DFT results

HSE06 on r2SCAN+rVV10 geometries gives rock salt Zn0.67Mg0.33O with Al on 4.17% of the cation sites and compensating vacancies on 2.08% of the cation sites (stress-free, one quasi-random Zn29Mg16Al2O48 cell) (remark: the same calculation in r2SCAN+rVV10 missed its lab check) an energy relative to the wurtzite phase of 84.3 meV per formula unit.
LDA predicts that Ca/Ti co-substituted Al0.67Sc0.33N in the layered hexagonal phase, kept flat, with cation-site fractions of 4.17% and 4.17%, respectively (fully relaxed Al28Sc16Ti2Ca2N48 supercell, one special quasi-random structure) (remark: not checked against measurements) has an energy relative to the wurtzite phase of 14.2 meV per formula unit.
r²SCAN gives NaCl-type Zn0.67Mg0.33O with Ca substituting 8.33% of the cations (fully relaxed Zn28Mg16Ca4O48 supercell, one special quasi-random structure) (remark: the same calculation in r2SCAN+rVV10 missed its lab check) an energy relative to the wurtzite phase of 29.6 meV per formula unit.
r²SCAN predicts that Mg/Hf co-doped zinc-blende AlN (25% Mg and 25% Hf, as fractions of cation sites) (fully relaxed Al24Mg12Hf12N48 supercell, one special quasi-random structure) (remark: not checked against measurements) has an energy relative to the wurtzite phase of 36.8 meV per formula unit.
PBEsol predicts that Be/Sn co-doped zinc-blende GaN (12.5% Be and 12.5% Sn, as fractions of cation sites) (fully relaxed Ga36Be6Sn6N48 supercell, one special quasi-random structure) (remark: not checked against measurements) has an energy relative to the wurtzite phase of -15.6 meV per formula unit.
r²SCAN predicts that Zn0.67Mg0.33O in the NaCl (B1) structure with 2.08% zirconium on the metal sites and compensating metal vacancies on 2.08% of them (fully relaxed Zn30Mg16ZrO48 supercell, one special quasi-random structure) (remark: the same calculation in r2SCAN+rVV10 missed its lab check) has an energy relative to the wurtzite phase of 30.4 meV per formula unit.
r2SCAN+rVV10 gives layered hexagonal (held flat) ZnO with Na on 8.33% of the cation sites and Sc on 8.33% of the cation sites (stress-free, one quasi-random Zn40Na4Sc4O48 cell) (remark: not checked against measurements) an energy relative to the wurtzite phase of 46.7 meV per formula unit.
HSE06 on r2SCAN+rVV10 geometries gives Be/Hf co-substituted GaN in the layered hexagonal phase, kept flat, with cation-site fractions of 16.7% and 16.7%, respectively (fully relaxed Ga32Be8Hf8N48 supercell, one special quasi-random structure) (remark: not checked against measurements) an energy relative to the wurtzite phase of 291.7 meV per formula unit.
PBEsol predicts that In/La co-doped zinc-blende AlN (8.33% In and 8.33% La, as fractions of cation sites) (fully relaxed Al40In4La4N48 supercell, one special quasi-random structure) (remark: not checked against measurements) has an energy relative to the wurtzite phase of 43.3 meV per formula unit.
HSE06 on r2SCAN+rVV10 geometries predicts that zinc-blende-type BeO alloyed with Mg at a cation fraction of 16.7% (fully relaxed Be40Mg8O48 supercell, one special quasi-random structure) (remark: not checked against measurements) has an energy relative to the wurtzite phase of 34.3 meV per formula unit.
r2SCAN+rVV10 gives Ca/Sn co-substituted GaN in the layered hexagonal phase, kept flat, with cation-site fractions of 25% and 25%, respectively (fully relaxed Ga24Ca12Sn12N48 supercell, one special quasi-random structure) (remark: not checked against measurements) an energy relative to the wurtzite phase of 229.7 meV per formula unit.
r2SCAN+rVV10 predicts that Zn/Ge co-doped zinc-blende AlN (8.33% Zn and 8.33% Ge, as fractions of cation sites) (fully relaxed Al40Zn4Ge4N48 supercell, one special quasi-random structure) (remark: not checked against measurements) has an energy relative to the wurtzite phase of 15.3 meV per formula unit.
r2SCAN+rVV10 predicts that layered hexagonal (held flat) Al0.75Sc0.25N with compensating vacancies on 2.08% of the cation sites and on 2.08% of the N sites (fully relaxed Al35Sc12N47 supercell, one special quasi-random structure) (remark: not checked against measurements) has an energy relative to the wurtzite phase of 82.9 meV per formula unit.
r²SCAN gives Be/Sn co-doped rocksalt AlN with 25% Be and 25% Sn on the cation sites (fully relaxed Al24Be12Sn12N48 supercell, one special quasi-random structure) (remark: the same calculation in r2SCAN+rVV10 missed its lab check) an energy relative to the wurtzite phase of 471.0 meV per formula unit.
r2SCAN+rVV10 predicts that Be/Si co-substituted GaN in the layered hexagonal phase, kept flat, with cation-site fractions of 8.33% and 8.33%, respectively (fully relaxed Ga40Be4Si4N48 supercell, one special quasi-random structure) (remark: not checked against measurements) has an energy relative to the wurtzite phase of 458.7 meV per formula unit.
LDA gives rock salt AlN with P on 2.08% of the anion sites (stress-free, Al48PN47 cell) (remark: the same calculation in r2SCAN+rVV10 missed its lab check) an energy relative to the wurtzite phase of 241.6 meV per formula unit.